First-principles data

## WF6 adsorbed on bare TiC(100), coverage 0.82 per nm², reacted: split into WF5 (on C and Ti) and F (on Ti), 1 W-F bond opened
rev-vdW-DF2 results
remark: the same calculation in r2SCAN+rVV10 missed its lab check; other products may be lower
energy of reactive adsorption from the gas phase, negative for exothermic adsorption: -2.08 eV

## Cr at the coincidence interface of Cu(111) with bcc Ta(110), one solute atom per 0.78 nm², matched at 14:10 surface cells, rotated by 10.2°, Ta strained by 3.1% and -2.7%
r²SCAN results
remark: not checked against measurements; an idealized interface, with no sites tried inside the Ta; the conductor would break within itself first
solute free-surface segregation energy, Cu fracture surface vs bulk Cu substitutional site (negative if favourable): -0.10 eV